{"compound": "magnesium tin telluride (Mg₂₅Sn₂Te₂₇)", "space_group": "No. 44", "system": "middle one of the dopant pairs", "method": "HSE06", "pairwise interaction energy ΔE_int (positive = repulsive) [eV]": -0.063}